Simulation summary

Ag2Al2TeSe3 in C2, (001) surface | r²SCAN+rVV10 | depth of the conduction band minimum below the vacuum level in semilocal DFT 4.08 eV | IE (semilocal DFT) 5.76 eV